{"formula": "RbPt2IrSe6", "sg": "C2/m", "xc": "r2SCAN+rVV10", "elongation of the Wulff shape": 1.19, "flatness of the Wulff polyhedron": 1.3, "Wulff area fraction of the main facet family [%]": 22, "Wulff-shape surface energy Σγ_hkl A_hkl/ΣA_hkl [J m⁻²]": 0.59, "energy of formation for a particle 5 nanometres in size [eV per atom]": -0.428, "sphericity Ψ of the equilibrium particle shape": 0.91}
{"formula": "ZrTaSi2PS", "sg": "P21/m", "xc": "DFT (r2SCAN)", "elongation of the Wulff shape": 1.18, "flatness of the Wulff polyhedron": 1.08, "Wulff area fraction of the main facet family [%]": 26, "Wulff-shape surface energy Σγ_hkl A_hkl/ΣA_hkl [J m⁻²]": 1.23, "energy of formation for a particle 5 nanometres in size [eV per atom]": -0.598, "sphericity Ψ of the equilibrium particle shape": 0.93}
{"formula": "ordered Na0.5Li0.5Sr2Co8Al6Si2", "sg": "P4mm", "xc": "DFT (r2SCAN)", "elongation of the Wulff shape": 1, "flatness of the Wulff polyhedron": 5.79, "Wulff area fraction of the main facet family [%]": 74, "Wulff-shape surface energy Σγ_hkl A_hkl/ΣA_hkl [J m⁻²]": 0.63, "energy of formation for a particle 5 nanometres in size [eV per atom]": -0.318}
{"formula": "ordered Cs0.5Rb0.5Hf2Zr2N5", "sg": "Pmma", "xc": "r2SCAN+rVV10", "remark": "with most of the surface rearranged", "elongation of the Wulff shape": 1.08, "flatness of the Wulff polyhedron": 5.32, "Wulff area fraction of the main facet family [%]": 74, "Wulff-shape surface energy Σγ_hkl A_hkl/ΣA_hkl [J m⁻²]": 0.66, "energy of formation for a particle 5 nanometres in size [eV per atom]": -1.559, "sphericity Ψ of the equilibrium particle shape": 0.59}
{"formula": "rhombohedral bismuth selenide", "sg": "R-3m", "xc": "r2SCAN+rVV10", "elongation of the Wulff shape": 1, "flatness of the Wulff polyhedron": 2.92, "Wulff area fraction of the main facet family [%]": 55, "Wulff-shape surface energy Σγ_hkl A_hkl/ΣA_hkl [J m⁻²]": 0.29, "energy of formation for a particle 5 nanometres in size [eV per atom]": -0.355, "sphericity Ψ of the equilibrium particle shape": 0.77}
{"formula": "VCuO4", "sg": "Imma", "xc": "r2SCAN+U+rVV10", "elongation of the Wulff shape": 1.1, "flatness of the Wulff polyhedron": 2.74, "Wulff area fraction of the main facet family [%]": 51, "Wulff-shape surface energy Σγ_hkl A_hkl/ΣA_hkl [J m⁻²]": 0.62, "energy of formation for a particle 5 nanometres in size [eV per atom]": -1.433, "sphericity Ψ of the equilibrium particle shape": 0.77}
{"formula": "chalcopyrite silver gallium selenide", "xc": "r2SCAN+rVV10", "elongation of the Wulff shape": 1.15, "flatness of the Wulff polyhedron": 1, "Wulff area fraction of the main facet family [%]": 38, "Wulff-shape surface energy Σγ_hkl A_hkl/ΣA_hkl [J m⁻²]": 0.49, "energy of formation for a particle 5 nanometres in size [eV per atom]": -0.418, "sphericity Ψ of the equilibrium particle shape": 0.93}
{"formula": "KTi6Nb3Pb3Sn2", "sg": "I4mm", "xc": "r2SCAN+rVV10", "elongation of the Wulff shape": 1, "flatness of the Wulff polyhedron": 2.58, "Wulff area fraction of the main facet family [%]": 56, "Wulff-shape surface energy Σγ_hkl A_hkl/ΣA_hkl [J m⁻²]": 0.77, "energy of formation for a particle 5 nanometres in size [eV per atom]": 0.142}
{"formula": "AgIr2P2Cl", "sg": "P4/nmm", "xc": "DFT (r2SCAN)", "elongation of the Wulff shape": 1, "Wulff area fraction of the main facet family [%]": 88, "A({001})/A_total from the Wulff construction [%]": 88}
{"formula": "ordered In0.5Ga0.5AlO3", "sg": "C2/c", "xc": "DFT (r2SCAN)", "elongation of the Wulff shape": 1.37, "flatness of the Wulff polyhedron": 1.49, "Wulff area fraction of the main facet family [%]": 39, "Wulff-shape surface energy Σγ_hkl A_hkl/ΣA_hkl [J m⁻²]": 0.94, "energy of formation for a particle 5 nanometres in size [eV per atom]": -2.445, "sphericity Ψ of the equilibrium particle shape": 0.86}
{"formula": "SnAg6Ba12", "sg": "Im-3", "xc": "r2SCAN+rVV10", "elongation of the Wulff shape": 1, "flatness of the Wulff polyhedron": 1, "Wulff-shape surface energy Σγ_hkl A_hkl/ΣA_hkl [J m⁻²]": 0.53, "sphericity Ψ of the equilibrium particle shape": 0.98}
{"formula": "Zn3Ir2Ni8Sr6NaSi2", "sg": "P-3m1", "xc": "r2SCAN+rVV10", "elongation of the Wulff shape": 1, "flatness of the Wulff polyhedron": 3.45, "Wulff area fraction of the main facet family [%]": 65, "Wulff-shape surface energy Σγ_hkl A_hkl/ΣA_hkl [J m⁻²]": 0.62, "energy of formation for a particle 5 nanometres in size [eV per atom]": -0.132, "sphericity Ψ of the equilibrium particle shape": 0.70}